First-principles data

PBE0-D3(BJ) gives the gas-phase reaction Ni(Me-amd)2 → Ni(Me-amd)(CH3) + CH3NCNCH3 (Me-amd: N,N'-dimethylacetamidinate) (remark: a bond opens before this saddle, over an unknown barrier) a ν_imag of the transition state (magnitude) of 411 1/cm, a stretched C–C distance of the dissociating bond in the transition state of 1.919 Å, a length of the breaking Ni-N bond in the transition state of 3.183 Å and a Ni···C distance in the TS geometry (bond making) of 2.015 Å.
PBE0-D3(BJ) gives the gas-phase reaction Rh(acac)(C2H4)2 + H2 → RhH(C2H4)2 + Hacac (acac: acetylacetonato) a transition-state imaginary wavenumber (magnitude) of 476 1/cm, a R(H-H) at the transition state, bond breaking of 0.905 Å, a Rh-O distance of the breaking bond at the TS of 2.971 Å, a TS O-H bond distance (bond being made) of 1.433 Å and a TS Rh-H bond distance (bond being made) of 1.726 Å.
PBE0-D3(BJ) gives the gas-phase reaction Mo(NtBu)2(OiPr)2 → Mo(NtBu)2(OH)(OiPr) + propene a transition-state imaginary wavenumber (magnitude) of 1529 1/cm, a C-H distance of the breaking bond at the TS of 1.276 Å, an O-C distance of the breaking bond at the TS of 2.122 Å and a TS O-H bond distance (bond being made) of 1.392 Å.
PBE0-D3(BJ) predicts that the gas-phase reaction Mn(MeCp)(CO)3 + HF → MnF(CO)3 + MeCpH has a transition-state imaginary wavenumber (magnitude) of 780 1/cm, a F-H distance of the breaking bond at the TS of 1.231 Å, a Mn-C distance of the breaking bond at the TS of 3.031 Å, a TS C-H bond distance (bond being made) of 1.292 Å and a TS Mn-F bond distance (bond being made) of 1.996 Å.
PBE0-D3(BJ) gives the gas-phase reaction Y(EtCp)3 + HF → Y(EtCp)2F + EtCpH a transition-state imaginary wavenumber (magnitude) of 202 1/cm, a F-H distance of the breaking bond at the TS of 1.083 Å, an Y-C distance of the breaking bond at the TS of 3.626 Å, a TS C-H bond distance (bond being made) of 1.519 Å and a TS Y-F bond distance (bond being made) of 2.264 Å.
PBE0-D3(BJ) predicts that the gas-phase reaction B(OiPr)3 → BH(OiPr)2 + Me2CO has a transition-state imaginary wavenumber (magnitude) of 455 1/cm, a C-H distance of the breaking bond at the TS of 1.870 Å, a B-O distance of the breaking bond at the TS of 1.720 Å and a TS B-H bond distance (bond being made) of 1.263 Å.
PBE0-D3(BJ) gives the gas-phase reaction AsH2(tBu) + HF → AsH(tBu)F + H2 a transition-state imaginary wavenumber (magnitude) of 1176 1/cm, a F-H distance of the breaking bond at the TS of 1.321 Å, an As-H distance of the breaking bond at the TS of 1.919 Å, a transition-state H-H bond length (bond being formed) of 0.888 Å and a TS As-F bond distance (bond being made) of 2.133 Å.
PBE0-D3(BJ) gives the gas-phase reaction SiH3N(C(CH3)(NCH(CH3)2))(CH(CH3)2) → HiPr-amd + SiH2 (HiPr-amd: N,N'-diisopropylacetamidine) a ν_imag of the transition state (magnitude) of 1360 1/cm, a length of the breaking Si-H bond in the transition state of 1.74 Å, a length of the breaking Si-N bond in the transition state of 2.759 Å and a N···H distance in the TS geometry (bond making) of 1.335 Å.
PBE0-D3(BJ) predicts that the gas-phase reaction Co(acac)(cod) + H2 → CoH(cod) + Hacac (acac: acetylacetonato, cod: 1,5-cyclooctadiene) (remark: a ground state's spin is unsure) has a transition-state imaginary wavenumber (magnitude) of 341 1/cm, a R(H-H) at the transition state, bond breaking of 1.122 Å, a Co-O distance of the breaking bond at the TS of 3.150 Å, a TS O-H bond distance (bond being made) of 1.133 Å and a TS Co-H bond distance (bond being made) of 1.649 Å.
PBE0-D3(BJ) gives the gas-phase reaction SiMe3(iBu) → SiHMe3 + Me2C=CH2 a transition-state imaginary wavenumber (magnitude) of 644 1/cm, a C-H distance of the breaking bond at the TS of 1.777 Å, a Si-C distance of the breaking bond at the TS of 2.258 Å and a TS Si-H bond distance (bond being made) of 1.630 Å.
PBE0-D3(BJ) gives the gas-phase reaction IrCl(CO)2 + NH3 → Ir(NH2)(CO)2 + HCl a transition-state imaginary wavenumber (magnitude) of 99 1/cm, a N-H distance of the breaking bond at the TS of 1.844 Å, an Ir-Cl distance of the breaking bond at the TS of 3.296 Å, a TS Cl-H bond distance (bond being made) of 1.328 Å and a TS Ir-N bond distance (bond being made) of 1.950 Å.
PBE0-D3(BJ) predicts that the gas-phase reaction MoCl6 + NH3 → MoCl5(NH2) + HCl has a transition-state imaginary wavenumber (magnitude) of 249 1/cm, a N-H distance of the breaking bond at the TS of 1.126 Å, a Mo-Cl distance of the breaking bond at the TS of 3.612 Å, a TS Cl-H bond distance (bond being made) of 1.708 Å and a TS Mo-N bond distance (bond being made) of 2.146 Å.
PBE0-D3(BJ) gives the gas-phase reaction GaMe2(OiPr) → GaHMe2 + Me2CO a transition-state imaginary wavenumber (magnitude) of 472 1/cm, a C-H distance of the breaking bond at the TS of 1.794 Å, a Ga-O distance of the breaking bond at the TS of 2.059 Å and a TS Ga-H bond distance (bond being made) of 1.666 Å.
PBE0-D3(BJ) predicts that the gas-phase reaction ZrCl3(NEt2) → ZrHCl3 + EtN=CHMe has a transition-state imaginary wavenumber (magnitude) of 198 1/cm, a C-H distance of the breaking bond at the TS of 1.910 Å, a Zr-N distance of the breaking bond at the TS of 2.292 Å and a TS Zr-H bond distance (bond being made) of 1.882 Å.
PBE0-D3(BJ) gives the gas-phase reaction Co(EtCp)2 + NH3 → Co(EtCp)(NH2) + EtCpH (remark: a ground state's spin is unsure) a transition-state imaginary wavenumber (magnitude) of 705 1/cm, a N-H distance of the breaking bond at the TS of 1.534 Å, a Co-C distance of the breaking bond at the TS of 3.058 Å, a TS C-H bond distance (bond being made) of 1.227 Å and a TS Co-N bond distance (bond being made) of 1.898 Å.
PBE0-D3(BJ) gives the gas-phase reaction SnH3(OMe) → SnH4 + HCHO a transition-state imaginary wavenumber (magnitude) of 716 1/cm, a C-H distance of the breaking bond at the TS of 1.388 Å, a Sn-O distance of the breaking bond at the TS of 2.379 Å and a TS Sn-H bond distance (bond being made) of 1.889 Å.
PBE0-D3(BJ) gives the gas-phase reaction Sb(NHMe)3 → SbH(NHMe)2 + HN=CH2 a transition-state imaginary wavenumber (magnitude) of 776 1/cm, a C-H distance of the breaking bond at the TS of 1.454 Å, a Sb-N distance of the breaking bond at the TS of 2.562 Å and a TS Sb-H bond distance (bond being made) of 1.941 Å.
PBE0-D3(BJ) gives the gas-phase reaction La(iPr-amd)3 + H2O → La(OH)(iPr-amd)2 + HiPr-amd (iPr-amd: N,N'-diisopropylacetamidinato) a transition-state imaginary wavenumber (magnitude) of 509 1/cm, an O-H distance of the breaking bond at the TS of 1.145 Å, a La-N distance of the breaking bond at the TS of 3.009 Å, a TS N-H bond distance (bond being made) of 1.354 Å and a TS La-O bond distance (bond being made) of 2.472 Å.
PBE0-D3(BJ) predicts that the gas-phase reaction Sc(MeCp)3 + NH3 → Sc(MeCp)2(NH2) + MeCpH has a transition-state imaginary wavenumber (magnitude) of 918 1/cm, a N-H distance of the breaking bond at the TS of 1.506 Å, a Sc-C distance of the breaking bond at the TS of 3.681 Å, a TS C-H bond distance (bond being made) of 1.286 Å and a TS Sc-N bond distance (bond being made) of 2.118 Å.
PBE0-D3(BJ) predicts that the gas-phase reaction ZnMe(NiPr2) → ZnMe(NHiPr) + propene has a transition-state imaginary wavenumber (magnitude) of 985 1/cm, a C-H distance of the breaking bond at the TS of 1.708 Å, a N-C distance of the breaking bond at the TS of 1.547 Å and a TS N-H bond distance (bond being made) of 1.148 Å.
PBE0-D3(BJ) predicts that the gas-phase reaction SiH2Cl2 → SiHCl + HCl has a transition-state imaginary wavenumber (magnitude) of 678 1/cm, a Si-H distance of the breaking bond at the TS of 1.716 Å, a Si-Cl distance of the breaking bond at the TS of 2.564 Å and a TS Cl-H bond distance (bond being made) of 1.491 Å.
PBE0-D3(BJ) predicts that the gas-phase reaction AlH2(NHtBu) → AlH + tBuNH2 has a transition-state imaginary wavenumber (magnitude) of 1417 1/cm, an Al-H distance of the breaking bond at the TS of 1.706 Å, an Al-N distance of the breaking bond at the TS of 1.898 Å and a TS N-H bond distance (bond being made) of 1.473 Å.
PBE0-D3(BJ) gives the gas-phase reaction Ti(C5Me5)(OtBu)3 → Ti(C5Me5)(OH)(OtBu)2 + Me2C=CH2 a transition-state imaginary wavenumber (magnitude) of 992 1/cm, a C-H distance of the breaking bond at the TS of 1.195 Å, an O-C distance of the breaking bond at the TS of 2.328 Å and a TS O-H bond distance (bond being made) of 1.542 Å.
PBE0-D3(BJ) gives the gas-phase reaction Zn(nPr)2 → ZnH(nPr) + propene a transition-state imaginary wavenumber (magnitude) of 746 1/cm, a C-H distance of the breaking bond at the TS of 1.680 Å, a Zn-C distance of the breaking bond at the TS of 2.092 Å and a TS Zn-H bond distance (bond being made) of 1.665 Å.